Calculated properties

formula & symmetry & case & functional & oxygen adsorption energy predicted by a machine-learning interatomic potential on a structure optimised by the potential rather than by DFT [eV] \\
\hline
CaMg$_3$Rh$_7$P$_6$ & R$\bar{3}$m, rhombohedral & (40$\bar{4}$1) surface & learned potential, on a structure that it relaxed and DFT didn't & -0.32 \\